Calculated properties

[PBEsol] scandium zirconium nitride (ScZr₄N₅), slab cut parallel to the (110) plane, thickness ≈ 10 Å, indexed as {210} in the underlying cubic cell, P substituted for the outermost N: avg. NN distance rNN = 2.197 Å, distance between the outermost atomic planes = 10.53 Å, distance from a substituted site to the nearest host atom in the film = 2.415 Å
[PET-OMAD-S (machine-learned potential)] orthorhombic Sc-Hf-Zr compound ScHfZr₂ (001) (No. 62), d_slab = 19.2 Å: surface energy γ = 1.78 J/m^2
[r2SCAN+D3(BJ)-ATM+SOC] Ca2HfPt7P3 (I-4m2): DOS within ~0.4 eV of EF = 0.324 states/eV per atom
[PBEsol] Sr-La-Ag compound SrLa₄Ag₅, slab cut parallel to the (110) plane, around 8 angstroms thick, outermost silver swapped out for cadmium: E_vac − EF = 3.26 eV
[mTASK] Sr2ScRuO6 (R-3), neutral O interstitial, 30-atom cell (remark: not the ground state): total spin magnetic moment of the cell = 9 μB, largest local spin magnetic moment μ_spin = 2.164 μB
[HSE06] trigonal magnesium zinc antimonide (Mg₂ZnSb₂) (No. 156), neutral antisite Mg on the Zn sublattice, supercell size: 45 atoms: calculated largest spacing between adjacent energy levels near the Fermi level = 0.343 eV, calculated energy separation between the highest filled and lowest empty states = 0.343 eV
[r2SCAN] orthorhombic mercury sulfide (HgS) (No. 31), (100) surface, d_slab = 15.3 Å: CBM depth below vacuum = 4.55 eV
[HISS] tetragonal Fe-Co-Pt-Ni compound Fe₂CoPtNi₂ (110) (No. 99), d_slab = 5.5 Å: magnetization M = 1.76 μB/atom
[HSEsol] anti-ThCr2Si2-type La₂BiO₂, Lu on the Bi site, sublattice concentration 1/5 (remark: doubtful: a missing or small moment may come from starting with too little spin, or none): DOS within ~0.4 eV of EF = 0.142 states/eV per atom
[LDA] trigonal hafnium niobium tin sulfide (HfNbSnS₆) (No. 149): DOS within ~0.2 eV of EF = 0.238 states/eV per atom
[r2SCAN] Pd4AgSn, (100) film, about 8 Å thick (on the ordered crystal's own axes), with Ni for the outermost Pd (remark: doubtful): E_vac − EF = 4.13 eV
[r2SCAN] tetragonal ordered Sr₁.₅Ca₀.₅Zn (No. 123), neutral N interstitial, supercell size: 24 atoms: maximum displacement of a host atom from its unrelaxed position = 0.374 Å
[PBEsol] cubic Mg-Y-Au-Ag compound MgYAuAg (110) (No. 216), d_slab = 4.9 Å: avg. NN distance rNN = 2.817 Å, slab thickness between the outermost nuclei = 2.504 Å, minimum nearest-neighbour distance = 2.785 Å
[PBEsol] orthorhombic Co-Pt-Ni compound Co₄PtNi (No. 25), neutral Co vacancy (next to 11 Co and 1 Ni), supercell size: 36 atoms: mean outward relaxation of the nearest neighbours around the defect = -0.018 Å, maximum displacement of a host atom from its unrelaxed position = 0.075 Å
[HSE06] trigonal Mg-Sc-Cu-Ga compound MgScCu₂Ga₂ (11-20) (No. 164), d_slab = 8.5 Å: calculated bandgap = 0.00 eV
[PBEsol] monoclinic ordered ZnSe₀.₁₂₅Te₀.₈₇₅ (No. 8), neutral Zn vacancy (site 4 of 6), 32-atom supercell, referenced to the pure elements (remark: doubtful): formation energy = 2.11 eV